Relaxed structures from a DFT study of an ordered monolayer of the thiol C6H6S (R-SH → RS* + H*, R = phenyl, H* on a surface anion) on bare tetragonal SrTiO3(001), TiO2-ended

They can include metastable forms, forms that only their symmetry keeps from distorting, and reference structures, such as a clean host or a free molecule. Many lattices were held, and may come from another functional. Learned potentials proposed many of the starting structures, and made any amorphous part.

A slab (18 C, 18 H, 32 O, 3 S, 8 Sr and 12 Ti atoms), relaxed in rev-vdW-DF2 with the first 20 atoms held:
91
Lattice="5.5023 0 0 0 11.0046 0 0 0 36" pbc="T T F"
O 1.368 1.44 1.019
O 4.113 1.425 1.011
O 1.376 4.192 1.007
O 4.133 4.176 1
O 1.368 6.943 1.019
O 4.113 6.927 1.011
O 1.376 9.694 1.007
O 4.133 9.678 1
Ti 2.747 2.672 1.094
Ti 5.495 5.42 1.092
Ti 2.747 8.175 1.094
Ti 5.495 10.922 1.092
Sr 5.501 2.709 2.84
Sr 2.739 5.46 2.839
Sr 5.501 8.211 2.84
Sr 2.739 10.963 2.839
O 5.492 0.015 2.94
O 2.755 2.787 2.94
O 5.492 5.518 2.94
O 2.755 8.289 2.94
O 1.266 9.523 4.844
O 1.488 1.272 4.906
Ti 2.724 2.73 4.909
O 1.266 4.019 4.864
O 4.003 4.237 4.92
O 1.482 6.806 4.928
Ti 2.728 8.244 4.874
O 4.013 9.754 4.912
O 4.233 1.492 5.004
Ti 5.477 5.46 4.966
O 4.204 7 4.951
Ti 5.489 10.969 4.983
O 0.055 5.466 6.843
Sr 5.489 8.206 6.798
Sr 2.728 0.049 6.871
O 2.664 2.806 6.899
Sr 5.478 2.778 6.905
Sr 2.716 5.46 6.873
O 2.717 8.449 6.91
O 0.112 10.879 6.915
O 4.071 1.262 8.675
O 4.187 4.052 8.721
O 4.037 6.773 8.668
O 1.285 7.057 8.712
Ti 2.733 8.112 8.716
O 1.346 1.486 8.844
Ti 2.685 2.858 8.807
O 1.446 4.245 8.894
Ti 5.422 5.469 8.937
O 4.555 9.32 8.902
Ti 5.485 0.209 8.955
O 1.83 9.833 9.273
H 5.019 8.826 9.614
H 2.407 10.394 9.838
H 2.741 6.692 10.696
H 4.783 2.828 10.783
C 3.901 2.461 11.31
S 5.486 5.661 11.313
S 5.093 10.944 11.323
H 2.957 4.402 11.38
C 3.119 7.157 11.612
C 3.848 1.112 11.733
C 2.881 3.352 11.675
H 1.307 8.276 11.949
C 4.372 6.764 12.118
C 2.278 7.986 12.359
C 2.781 0.706 12.544
C 1.817 2.929 12.482
H 1.037 3.632 12.777
C 1.782 1.606 12.918
H 2.722 10.667 12.856
C 4.733 7.195 13.411
H 0.967 1.257 13.551
C 2.641 8.397 13.643
H 0.19 6.878 13.824
C 3.871 7.987 14.167
H 1.958 9.011 14.237
H 3.682 2.457 14.587
H 4.303 4.842 14.615
H 4.1 0.159 14.745
C 4.584 2.772 15.116
C 4.937 4.121 15.138
H 4.163 8.28 15.179
S 5.018 0.097 15.739
C 5.389 1.83 15.77
C 0.582 4.543 15.814
H 0.861 5.6 15.826
C 1.039 2.249 16.451
C 1.378 3.602 16.473
H 1.684 1.515 16.942
H 2.284 3.918 16.995

A slab (18 C, 18 H, 32 O, 3 S, 8 Sr and 12 Ti atoms), relaxed in rev-vdW-DF2 with the first 20 atoms held:
91
Lattice="5.5023 0 0 0 11.0046 0 0 0 36" pbc="T T F"
O 1.368 1.44 1.019
O 4.113 1.425 1.011
O 1.376 4.192 1.007
O 4.133 4.176 1
O 1.368 6.943 1.019
O 4.113 6.927 1.011
O 1.376 9.694 1.007
O 4.133 9.678 1
Ti 2.747 2.672 1.094
Ti 5.495 5.42 1.092
Ti 2.747 8.175 1.094
Ti 5.495 10.922 1.092
Sr 5.501 2.709 2.84
Sr 2.739 5.46 2.839
Sr 5.501 8.211 2.84
Sr 2.739 10.963 2.839
O 5.492 0.015 2.94
O 2.755 2.787 2.94
O 5.492 5.518 2.94
O 2.755 8.289 2.94
O 1.459 1.302 4.831
O 4.221 1.46 4.813
O 1.461 6.808 4.838
Ti 5.442 -0.001 4.922
Ti 2.704 2.716 4.873
O 4.208 6.964 4.879
O 1.348 4.054 4.979
O 4.074 4.186 5.005
Ti 5.448 5.525 4.971
Ti 2.693 8.219 4.972
O 1.303 9.579 4.988
O 4.071 9.715 4.986
Sr 5.446 2.793 6.778
Sr 2.657 10.892 6.84
O 0.008 0.227 6.932
O 2.805 2.445 6.865
O 0.058 5.641 6.871
Sr 2.685 5.583 6.886
O 2.75 8.169 6.893
Sr 5.422 8.217 6.947
O 1.338 3.974 8.531
O 4.039 4.199 8.512
Ti 2.756 2.882 8.634
O 1.257 9.561 8.721
O 4.027 9.805 8.726
Ti 5.451 10.869 8.82
Ti 5.402 5.516 8.916
O 4.206 6.899 8.905
O 1.44 6.802 8.963
Ti 2.633 8.157 9.01
O 1.849 1.159 9.119
O 4.544 1.695 9.17
H 2.392 0.55 9.666
H 5.081 2.308 9.743
S 0.345 4.259 11.009
S 3.134 8.777 11.264
H 3.4 1.422 11.35
H 3.133 5.419 11.405
H 0.482 7.398 11.513
S 0.451 10.953 11.457
H 0.276 9.63 11.733
C 3.646 1.214 12.391
C 4.817 4.497 12.422
C 3.545 5.083 12.361
C 0.848 7.716 12.494
C 2.104 8.333 12.614
C 4.817 0.53 12.705
H 1.862 2.129 13.146
C 2.785 1.612 13.411
C 2.808 5.262 13.533
H 1.824 5.722 13.474
H 4.604 7.007 13.529
C 0.076 7.48 13.635
H 0.792 3.615 13.73
C 5.308 4.074 13.671
C 2.553 8.719 13.891
C 5.15 0.27 14.042
H 3.511 9.232 13.986
H 0.572 10.742 14.277
C 3.092 1.337 14.742
C 4.572 4.27 14.836
C 3.315 4.874 14.773
C 0.544 7.83 14.903
C 1.789 8.451 15.025
C 4.279 0.669 15.056
H 2.409 1.651 15.535
H 2.725 5.038 15.679
H 4.987 3.945 15.794
H 5.433 7.623 15.784
H 2.168 8.748 16.008
H 4.532 0.451 16.098

A slab (18 C, 18 H, 32 O, 3 S, 8 Sr and 12 Ti atoms), relaxed in rev-vdW-DF2 with the first 20 atoms held:
91
Lattice="5.5023 0 0 0 11.0046 0 0 0 36" pbc="T T F"
O 1.368 1.44 1.019
O 4.113 1.425 1.011
O 1.376 4.192 1.007
O 4.133 4.176 1
O 1.368 6.943 1.019
O 4.113 6.927 1.011
O 1.376 9.694 1.007
O 4.133 9.678 1
Ti 2.747 2.672 1.094
Ti 5.495 5.42 1.092
Ti 2.747 8.175 1.094
Ti 5.495 10.922 1.092
Sr 5.501 2.709 2.84
Sr 2.739 5.46 2.839
Sr 5.501 8.211 2.84
Sr 2.739 10.963 2.839
O 5.492 0.015 2.94
O 2.755 2.787 2.94
O 5.492 5.518 2.94
O 2.755 8.289 2.94
O 1.302 4.079 4.849
O 1.32 9.586 4.811
O 1.431 1.326 4.887
O 4.061 4.207 4.937
O 1.424 6.828 4.911
O 4.078 9.7 4.928
Ti 5.5 10.958 4.859
O 4.191 1.432 5.007
Ti 2.719 2.736 4.968
Ti 5.491 5.462 4.957
O 4.175 6.942 4.999
Ti 2.724 8.217 4.977
Sr 5.453 2.787 6.83
Sr 5.49 8.19 6.837
Sr 2.74 10.963 6.765
O 2.653 2.869 6.876
O 0.122 5.442 6.943
Sr 2.708 5.473 6.875
O 2.626 8.374 6.898
O 0.201 10.877 6.857
O 4.039 1.275 8.462
Ti 5.463 0.056 8.646
O 1.159 1.635 8.742
O 3.956 6.779 8.686
O 4.389 9.553 8.746
Ti 2.717 2.562 8.922
O 4.253 4.006 8.889
O 1.15 7.298 8.91
Ti 5.302 5.418 8.971
Ti 2.93 8.288 8.981
O 1.667 4.382 9.086
O 1.7 10.081 9.158
H 2.172 4.918 9.738
H 0.742 7.556 9.777
H 2.222 10.675 9.768
S 3.251 1.48 11.04
H 0.506 9.49 11.187
H 0.538 2.654 11.347
S 0.286 5.935 11.268
S 3.168 8.134 11.292
H 3.11 4.652 11.666
C 0.833 9.366 12.221
C 0.913 2.314 12.317
C 2.173 1.71 12.422
C 2.062 8.758 12.506
C 3.522 4.99 12.619
C 4.771 5.618 12.666
H 4.547 10.234 13.006
C 0.003 9.779 13.258
H 4.662 2.97 13.371
C 0.134 2.495 13.46
C 2.623 1.28 13.684
H 1.845 4.268 13.75
H 3.601 0.807 13.774
C 2.813 4.763 13.797
C 2.438 8.559 13.849
C 5.285 6.04 13.903
H 0.744 6.554 13.936
H 3.381 8.057 14.072
C 0.375 9.588 14.59
C 0.596 2.094 14.715
C 1.845 1.481 14.82
C 1.596 8.974 14.879
C 3.339 5.153 15.032
C 4.577 5.797 15.08
H 5.214 9.912 15.396
H 5.479 2.26 15.601
H 2.219 1.146 15.791
H 2.775 4.957 15.949
H 1.897 8.805 15.917
H 4.999 6.122 16.035

A slab (18 C, 18 H, 32 O, 3 S, 8 Sr and 12 Ti atoms), relaxed in rev-vdW-DF2 with the first 20 atoms held:
91
Lattice="5.5023 0 0 0 11.0046 0 0 0 36" pbc="T T F"
O 1.368 1.44 1.019
O 4.113 1.425 1.011
O 1.376 4.192 1.007
O 4.133 4.176 1
O 1.368 6.943 1.019
O 4.113 6.927 1.011
O 1.376 9.694 1.007
O 4.133 9.678 1
Ti 2.747 2.672 1.094
Ti 5.495 5.42 1.092
Ti 2.747 8.175 1.094
Ti 5.495 10.922 1.092
Sr 5.501 2.709 2.84
Sr 2.739 5.46 2.839
Sr 5.501 8.211 2.84
Sr 2.739 10.963 2.839
O 5.492 0.015 2.94
O 2.755 2.787 2.94
O 5.492 5.518 2.94
O 2.755 8.289 2.94
O 1.268 9.522 4.846
O 1.489 1.271 4.906
Ti 2.725 2.733 4.91
O 1.264 4.017 4.866
O 4.003 4.239 4.919
O 1.484 6.804 4.928
O 4.208 7.001 4.948
Ti 2.729 8.247 4.874
O 4.015 9.752 4.912
O 4.234 1.492 4.998
Ti 5.478 5.464 4.964
Ti 5.49 10.973 4.983
O 0.055 5.472 6.843
Sr 5.489 8.212 6.796
Sr 2.726 0.048 6.867
O 2.67 2.802 6.896
Sr 5.478 2.775 6.9
Sr 2.717 5.458 6.87
O 2.72 8.446 6.912
O 0.108 10.879 6.913
O 4.064 1.253 8.681
O 4.189 4.051 8.714
O 4.037 6.773 8.672
O 1.283 7.064 8.719
Ti 2.734 8.113 8.719
O 1.34 1.491 8.834
Ti 2.681 2.855 8.808
O 1.447 4.248 8.883
Ti 5.42 5.467 8.93
O 4.558 9.321 8.918
Ti 5.483 0.208 8.961
O 1.834 9.841 9.266
H 5.035 8.816 9.613
H 2.413 10.403 9.828
H 4.727 2.85 10.738
H 2.76 6.689 10.708
C 3.865 2.468 11.287
H 2.856 4.379 11.328
S 5.498 5.641 11.312
S 5.135 10.985 11.338
C 2.821 3.333 11.645
C 3.149 7.159 11.617
C 3.871 1.132 11.755
H 1.345 8.288 11.962
C 4.405 6.765 12.115
C 2.32 8 12.364
C 1.792 2.896 12.491
C 2.857 0.724 12.627
H 0.994 3.585 12.773
C 1.834 1.599 12.992
H 2.868 10.708 13.007
C 4.783 7.21 13.398
C 2.702 8.425 13.637
H 1.063 1.248 13.681
H 0.241 6.887 13.808
C 3.936 8.018 14.152
H 2.036 9.053 14.235
H 4.357 4.854 14.299
H 5.128 2.532 14.621
C 3.774 4.178 14.928
H 4.746 0.205 15.034
C 4.205 2.865 15.098
H 4.239 8.326 15.157
H 2.276 5.662 15.407
C 2.605 4.628 15.546
C 3.452 1.977 15.875
S 3.942 0.291 16.119
C 1.863 3.746 16.336
C 2.274 2.421 16.493
H 0.941 4.08 16.817
H 1.67 1.727 17.084

A slab (6 C, 6 H, 16 O, 1 S, 4 Sr and 6 Ti atoms), relaxed in rev-vdW-DF2 with the first 10 atoms held:
39
Lattice="5.5023 0 0 0 5.5023 0 0 0 36" pbc="T T F"
O 1.368 1.44 1.019
O 4.113 1.425 1.011
O 1.376 4.192 1.007
O 4.133 4.176 1
Ti 2.747 2.672 1.094
Ti 5.495 5.42 1.092
Sr 5.501 2.709 2.84
Sr 2.739 5.46 2.839
O 5.492 0.015 2.94
O 2.755 2.787 2.94
O 1.486 1.273 4.823
Ti 5.452 0.024 4.89
O 4.248 1.474 4.867
Ti 2.688 2.725 4.981
O 1.309 4.058 4.968
O 4.075 4.221 5.021
Sr 2.682 0.003 6.859
O 0.085 0.183 6.909
O 2.726 2.576 6.873
Sr 5.428 2.798 6.865
O 1.33 3.961 8.675
O 4.071 4.237 8.652
Ti 5.382 0.051 8.757
O 4.316 1.49 8.91
Ti 2.74 2.894 8.954
O 1.64 1.072 9.079
H 2.139 0.563 9.754
H 5.455 3.677 10.654
H 4.07 0.132 11.327
C 0.358 4.429 11.335
S 2.744 2.964 11.353
C 5.074 0.009 11.742
C 1.639 4.232 11.895
C 0.019 0.889 12.733
H 4.907 1.745 13.02
C 2.036 5.061 12.958
C 1.235 0.631 13.363
H 2.996 4.883 13.445
H 1.585 1.284 14.166

A slab (6 C, 6 H, 16 O, 1 S, 4 Sr and 6 Ti atoms), relaxed in rev-vdW-DF2 with the first 10 atoms held:
39
Lattice="5.5023 0 0 0 5.5023 0 0 0 36" pbc="T T F"
O 1.368 1.44 1.019
O 4.113 1.425 1.011
O 1.376 4.192 1.007
O 4.133 4.176 1
Ti 2.747 2.672 1.094
Ti 5.495 5.42 1.092
Sr 5.501 2.709 2.84
Sr 2.739 5.46 2.839
O 5.492 0.015 2.94
O 2.755 2.787 2.94
O 1.432 1.333 4.83
O 4.179 1.462 4.869
Ti 2.759 2.691 4.886
O 1.318 4.079 4.96
O 4.054 4.191 5.008
Ti 0.013 5.474 4.981
Sr 0.027 2.733 6.847
O 0.017 0.172 6.869
O 2.656 2.589 6.906
Sr 2.774 5.462 6.862
O 4.169 4.014 8.654
O 1.406 4.301 8.678
Ti 2.85 2.706 8.755
O 3.909 1.259 8.898
Ti 5.492 5.362 8.947
O 1.083 1.689 9.061
H 0.582 2.202 9.731
H 2.784 4.596 10.648
H 4.171 2.64 11.317
C 2.38 3.844 11.329
S 5.497 5.309 11.348
C 3.167 2.761 11.732
C 1.099 4.041 11.89
C 2.721 1.881 12.725
H 3.336 1.024 13.009
C 0.705 3.211 12.953
C 1.506 2.139 13.357
H 5.247 3.389 13.441
H 1.158 1.486 14.16

A slab (6 C, 6 H, 16 O, 1 S, 4 Sr and 6 Ti atoms), relaxed in rev-vdW-DF2 with the first 10 atoms held:
39
Lattice="5.5023 0 0 0 5.5023 0 0 0 36" pbc="T T F"
O 1.368 1.44 1.019
O 4.113 1.425 1.011
O 1.376 4.192 1.007
O 4.133 4.176 1
Ti 2.747 2.672 1.094
Ti 5.495 5.42 1.092
Sr 5.501 2.709 2.84
Sr 2.739 5.46 2.839
O 5.492 0.015 2.94
O 2.755 2.787 2.94
O 1.496 1.277 4.815
O 4.237 1.484 4.87
Ti 2.687 2.722 4.891
Ti 5.448 0.015 4.972
O 1.314 4.039 4.951
O 4.059 4.211 5.031
Sr 2.681 0.012 6.883
O 0.098 0.16 6.881
O 2.692 2.559 6.888
Sr 5.433 2.769 6.87
O 1.306 3.997 8.64
O 4.057 4.162 8.61
Ti 2.71 2.872 8.727
Ti 5.358 0.003 8.907
O 4.271 1.427 8.892
O 1.621 1.199 9.066
H 1.852 0.878 9.969
H 2.851 4.504 10.642
H 4.191 2.531 11.291
C 2.41 3.753 11.303
S 0.075 5.289 11.328
C 3.193 2.668 11.716
C 1.128 3.974 11.851
C 2.729 1.802 12.713
C 0.718 3.152 12.914
H 3.336 0.946 13.017
C 1.51 2.08 13.332
H 5.26 3.342 13.397
H 1.151 1.438 14.141

A slab (12 C, 12 H, 48 O, 2 S, 12 Sr and 18 Ti atoms), relaxed in rev-vdW-DF2 with the first 30 atoms held:
104
Lattice="-5.5023 11.0046 0 -5.5023 -5.5023 0 0 0 36" pbc="T T F"
O -4.134 -4.062 1.019
O -6.871 -1.326 1
O -4.126 -1.311 1.007
O -1.369 -1.326 1
O -6.892 1.425 1.011
O -4.134 1.44 1.019
O -1.39 1.425 1.011
O -9.629 4.192 1.007
O -6.871 4.176 1
O -4.126 4.192 1.007
O -6.892 6.927 1.011
O -4.134 6.943 1.019
Ti -5.51 -0.082 1.092
Ti -8.258 2.672 1.094
Ti -2.755 2.672 1.094
Ti -5.51 5.42 1.092
Ti -8.258 8.175 1.094
Ti -5.51 10.922 1.092
Sr -5.503 -2.794 2.84
Sr -2.763 -0.042 2.839
Sr -5.503 2.709 2.84
Sr -8.266 5.46 2.839
Sr -2.763 5.46 2.839
Sr -5.503 8.211 2.84
O -2.747 -2.715 2.94
O -5.512 0.015 2.94
O -0.01 0.015 2.94
O -8.249 2.787 2.94
O -2.747 2.787 2.94
O -5.512 5.518 2.94
O -4.002 1.266 4.832
O -1.487 -1.238 4.885
Ti -5.538 -0.024 4.897
O -6.759 1.506 4.869
O -1.25 1.506 4.912
Ti -8.28 2.715 4.912
Ti -2.796 2.697 4.898
O -4.203 4.024 4.918
O -9.523 6.774 4.919
O -3.996 6.781 4.861
O -6.747 7.013 4.884
Ti -5.527 10.965 4.904
O -4.25 -1.442 4.969
O -6.972 -1.252 5.044
O -9.728 4.02 4.952
O -6.986 4.239 4.967
Ti -5.546 5.503 4.967
Ti -8.256 8.208 4.976
O -5.445 5.554 6.848
O -8.209 8.266 6.847
Sr -5.45 -2.834 6.888
Sr -2.749 -0.082 6.86
O -0.035 -0.024 6.886
O -5.46 0.273 6.924
O -8.213 2.636 6.933
O -2.864 2.591 6.902
Sr -5.582 2.858 6.863
Sr -2.878 5.506 6.87
Sr -8.26 5.504 6.983
Sr -5.561 8.219 6.982
O -4.188 -1.366 8.666
O -6.949 -1.26 8.652
Ti -5.485 -0.12 8.701
Ti -2.741 2.825 8.72
O -6.871 4.182 8.721
O -9.579 6.857 8.733
Ti -0.123 0.014 8.765
O -1.319 1.446 8.779
Ti -8.396 2.76 8.821
O -4.163 3.963 8.764
O -9.646 4.083 8.827
O -6.812 6.931 8.797
O -1.41 -1.305 8.873
O -3.99 6.792 8.879
Ti -5.582 5.455 8.997
Ti -8.261 8.131 8.985
O -6.591 1.558 9.198
O -3.918 1.196 9.342
H -3.246 0.582 9.715
H -6.048 2.136 9.781
H -8.298 4.643 10.996
S -3.127 -2.736 11.358
C -7.826 3.76 11.43
S -5.506 5.277 11.388
C -4.825 -3.215 11.509
H -5.59 -1.197 11.501
H -4.145 8.094 11.525
C -5.18 -4.578 11.636
C -5.848 -2.259 11.569
C -8.571 2.612 11.723
C -6.445 3.822 11.729
H -9.889 5.676 11.652
C -1.006 0.543 11.847
C -1.682 2.861 11.757
H -2.458 3.634 11.82
C -2.014 1.512 11.911
H -1.259 -0.513 11.984
H -3.048 1.211 12.093
C -7.953 1.504 12.323
C -5.846 2.713 12.344
H -8.544 0.615 12.549
C -6.597 1.566 12.635
H -4.787 2.758 12.605
H -6.11 0.718 13.124

A slab (12 C, 12 H, 48 O, 2 S, 12 Sr and 18 Ti atoms), relaxed in rev-vdW-DF2 with the first 30 atoms held:
104
Lattice="-5.5023 11.0046 0 -5.5023 -5.5023 0 0 0 36" pbc="T T F"
O -4.134 -4.062 1.019
O -6.871 -1.326 1
O -4.126 -1.311 1.007
O -1.369 -1.326 1
O -6.892 1.425 1.011
O -4.134 1.44 1.019
O -1.39 1.425 1.011
O -9.629 4.192 1.007
O -6.871 4.176 1
O -4.126 4.192 1.007
O -6.892 6.927 1.011
O -4.134 6.943 1.019
Ti -5.51 -0.082 1.092
Ti -8.258 2.672 1.094
Ti -2.755 2.672 1.094
Ti -5.51 5.42 1.092
Ti -8.258 8.175 1.094
Ti -5.51 10.922 1.092
Sr -5.503 -2.794 2.84
Sr -2.763 -0.042 2.839
Sr -5.503 2.709 2.84
Sr -8.266 5.46 2.839
Sr -2.763 5.46 2.839
Sr -5.503 8.211 2.84
O -2.747 -2.715 2.94
O -5.512 0.015 2.94
O -0.01 0.015 2.94
O -8.249 2.787 2.94
O -2.747 2.787 2.94
O -5.512 5.518 2.94
O -4.002 1.269 4.82
O -1.49 -1.231 4.914
Ti -5.536 -0.024 4.91
O -6.761 1.512 4.875
O -1.252 1.514 4.906
Ti -8.294 2.712 4.917
Ti -2.789 2.693 4.893
O -9.75 4.013 4.92
O -9.507 6.768 4.885
O -3.991 6.763 4.862
O -6.73 7.022 4.876
Ti -5.514 10.955 4.889
O -4.242 -1.455 4.973
O -6.977 -1.251 5.046
O -4.214 4.022 4.951
O -6.994 4.252 4.979
Ti -5.548 5.495 4.969
Ti -8.253 8.194 4.971
Sr -2.759 -0.067 6.838
O -5.477 -5.462 6.867
Sr -5.472 -2.797 6.872
O -5.436 0.248 6.894
O -2.86 2.565 6.915
O -8.286 2.674 6.901
Sr -5.59 2.805 6.856
Sr -2.843 5.515 6.891
O -5.484 5.587 6.886
O -8.199 8.191 6.866
Sr -8.237 5.529 7.038
Sr -5.569 8.188 7.026
O -6.894 -1.356 8.615
O -4.176 -1.323 8.575
O -1.377 -1.306 8.747
Ti -5.624 0.03 8.729
Ti -2.643 2.738 8.727
O -6.854 4.143 8.687
Ti -5.544 10.952 8.709
O -4.147 -4.077 8.826
O -1.366 1.388 8.833
Ti -8.363 2.711 8.803
O -4.126 3.98 8.776
O -9.618 4.127 8.81
Ti -2.962 -2.655 8.944
O -6.789 1.425 8.881
Ti -5.444 5.267 8.948
O -4.053 6.816 8.879
O -6.858 6.975 8.954
O -3.979 1.212 9.353
H -3.359 0.528 9.7
H -6.676 6.994 9.931
H -6.6 2.635 11.05
S -2.984 -2.046 11.307
H -8.811 1.508 11.445
C -7.464 3.208 11.396
S -5.76 5.405 11.369
H -5.105 -4.055 11.456
C -4.744 -1.938 11.5
C -5.564 -3.071 11.553
C -5.358 -0.669 11.624
C -8.695 2.579 11.627
H -4.733 0.228 11.663
C -1.446 2.546 11.723
C -7.309 4.588 11.657
C -6.741 -0.559 11.793
H -2.05 1.635 11.793
C -2.05 3.803 11.831
H -7.179 0.429 11.929
H -3.13 3.9 11.975
C -9.782 3.302 12.136
C -8.392 5.295 12.193
H -5.232 8.301 12.315
C -9.614 4.652 12.432
H -8.28 6.36 12.41
H -10.442 5.216 12.871

A slab (12 C, 12 H, 48 O, 2 S, 12 Sr and 18 Ti atoms), relaxed in rev-vdW-DF2 with the first 30 atoms held:
104
Lattice="-5.5023 11.0046 0 -5.5023 -5.5023 0 0 0 36" pbc="T T F"
O -4.134 -4.062 1.019
O -6.871 -1.326 1
O -4.126 -1.311 1.007
O -1.369 -1.326 1
O -6.892 1.425 1.011
O -4.134 1.44 1.019
O -1.39 1.425 1.011
O -9.629 4.192 1.007
O -6.871 4.176 1
O -4.126 4.192 1.007
O -6.892 6.927 1.011
O -4.134 6.943 1.019
Ti -5.51 -0.082 1.092
Ti -8.258 2.672 1.094
Ti -2.755 2.672 1.094
Ti -5.51 5.42 1.092
Ti -8.258 8.175 1.094
Ti -5.51 10.922 1.092
Sr -5.503 -2.794 2.84
Sr -2.763 -0.042 2.839
Sr -5.503 2.709 2.84
Sr -8.266 5.46 2.839
Sr -2.763 5.46 2.839
Sr -5.503 8.211 2.84
O -2.747 -2.715 2.94
O -5.512 0.015 2.94
O -0.01 0.015 2.94
O -8.249 2.787 2.94
O -2.747 2.787 2.94
O -5.512 5.518 2.94
O -6.75 1.532 4.844
O -6.992 -1.241 4.935
O -1.503 -1.226 4.88
Ti -5.543 -0.037 4.887
O -4.008 1.269 4.874
O -1.245 1.509 4.886
Ti -8.272 2.698 4.918
Ti -2.771 2.687 4.895
O -9.513 6.772 4.939
O -3.986 6.77 4.875
O -6.734 7.03 4.864
Ti -5.522 10.942 4.907
O -4.255 -1.445 5.01
O -9.743 4.01 4.96
O -4.229 4.026 4.961
O -7 4.264 4.972
Ti -5.546 5.488 4.965
Ti -8.242 8.194 4.982
Sr -5.509 -2.824 6.876
Sr -2.765 -0.062 6.878
O -0.053 -0.036 6.889
O -5.629 0.217 6.884
O -8.196 2.638 6.935
O -2.732 2.666 6.862
Sr -5.534 2.779 6.858
Sr -2.832 5.452 6.864
O -5.507 5.622 6.88
O -8.139 8.229 6.876
Sr -8.238 5.511 7.012
Sr -5.556 8.205 7.022
O -4.189 -1.342 8.595
O -4.11 -4.103 8.704
O -6.92 -1.255 8.739
Ti -5.546 -0.073 8.69
Ti -2.76 2.631 8.725
O -6.819 4.132 8.715
O -4.089 4.064 8.683
Ti -0.108 -0.029 8.765
O -1.303 1.443 8.759
Ti -8.375 2.762 8.814
O -9.624 4.126 8.829
O -1.408 -1.308 8.885
O -4.077 1.365 8.888
Ti -5.402 5.303 8.913
O -4.013 6.838 8.862
Ti -2.939 -2.724 8.956
O -6.841 6.951 8.98
O -6.703 1.527 9.292
H -6.075 2.15 9.722
H -6.803 6.845 9.969
H -8.289 4.742 10.985
S -3.225 -2.749 11.359
C -7.816 3.872 11.444
S -5.487 5.383 11.353
C -4.918 -3.271 11.48
C -5.95 -2.328 11.531
H -5.705 -1.262 11.49
C -5.264 -4.641 11.575
H -9.968 5.618 11.616
H -4.134 8.208 11.557
C -1.094 0.465 11.721
C -1.789 2.776 11.654
H -2.569 3.546 11.705
C -6.437 3.939 11.736
H -1.343 -0.594 11.827
C -2.118 1.422 11.751
C -8.56 2.731 11.758
H -3.157 1.102 11.856
C -7.943 1.632 12.375
C -5.835 2.839 12.363
H -8.532 0.745 12.613
H -4.773 2.884 12.618
C -6.585 1.699 12.679
H -6.095 0.857 13.177

A slab (12 C, 12 H, 48 O, 2 S, 12 Sr and 18 Ti atoms), relaxed in rev-vdW-DF2 with the first 30 atoms held:
104
Lattice="-5.5023 11.0046 0 -5.5023 -5.5023 0 0 0 36" pbc="T T F"
O -4.134 -4.062 1.019
O -6.871 -1.326 1
O -4.126 -1.311 1.007
O -1.369 -1.326 1
O -6.892 1.425 1.011
O -4.134 1.44 1.019
O -1.39 1.425 1.011
O -9.629 4.192 1.007
O -6.871 4.176 1
O -4.126 4.192 1.007
O -6.892 6.927 1.011
O -4.134 6.943 1.019
Ti -5.51 -0.082 1.092
Ti -8.258 2.672 1.094
Ti -2.755 2.672 1.094
Ti -5.51 5.42 1.092
Ti -8.258 8.175 1.094
Ti -5.51 10.922 1.092
Sr -5.503 -2.794 2.84
Sr -2.763 -0.042 2.839
Sr -5.503 2.709 2.84
Sr -8.266 5.46 2.839
Sr -2.763 5.46 2.839
Sr -5.503 8.211 2.84
O -2.747 -2.715 2.94
O -5.512 0.015 2.94
O -0.01 0.015 2.94
O -8.249 2.787 2.94
O -2.747 2.787 2.94
O -5.512 5.518 2.94
O -7.003 -1.232 4.941
O -1.511 -1.232 4.87
Ti -5.536 -0.039 4.898
O -3.999 1.268 4.894
O -6.735 1.511 4.866
O -1.273 1.538 4.935
Ti -2.775 2.702 4.889
O -9.739 4.014 4.948
O -4.255 4.026 4.88
Ti -5.522 5.465 4.909
O -9.501 6.786 4.927
O -4 6.754 4.885
O -6.734 7.018 4.926
Ti -8.245 8.208 4.907
O -4.245 -1.472 4.966
Ti -8.276 2.7 4.982
O -6.989 4.271 4.968
Ti -5.525 10.948 4.975
Sr -5.5 -2.827 6.89
Sr -2.724 -0.046 6.896
O -0.051 0.001 6.854
O -5.546 0.119 6.888
O -8.204 2.647 6.886
Sr -5.577 2.731 6.852
O -2.889 2.841 6.889
Sr -8.324 5.438 6.934
O -5.395 5.498 6.938
Sr -2.785 5.515 6.881
O -8.145 8.287 6.878
Sr -5.49 8.255 6.982
Ti -2.813 -2.805 8.742
O -4.11 -1.358 8.669
O -6.915 -1.274 8.743
Ti -5.485 -0.132 8.725
O -1.368 1.448 8.704
Ti -2.749 2.634 8.716
O -6.803 4.097 8.722
O -9.63 4.152 8.723
O -9.586 6.911 8.675
Ti -5.649 5.497 8.807
O -1.354 -1.345 8.909
O -4.121 1.442 8.863
O -6.849 6.894 8.854
O -4.053 6.866 8.896
Ti -0.068 -0.052 8.978
Ti -8.422 2.775 9.018
O -6.694 1.462 9.128
O -4.015 4.233 9.275
H -6.092 2.083 9.597
H -3.403 4.889 9.68
H -7.512 5.592 11.017
S -5.348 -5.083 11.336
C -4.943 -3.364 11.435
S -8.233 2.85 11.429
C -3.593 -2.932 11.49
C -5.944 -2.389 11.528
H -1.491 2.799 11.525
C -6.641 5.107 11.459
H -5.429 6.9 11.549
H -8.301 7.321 11.513
C -3.27 -1.58 11.636
H -2.225 -1.267 11.703
C -5.622 -1.029 11.654
C -4.287 -0.617 11.704
H -6.43 -0.293 11.741
H -4.031 0.439 11.815
C -6.744 3.733 11.768
C -5.479 5.826 11.758
C -5.655 3.106 12.389
C -4.394 5.183 12.374
H -3.497 5.756 12.617
H -5.73 2.049 12.66
C -4.492 3.828 12.686
H -3.661 3.322 13.186
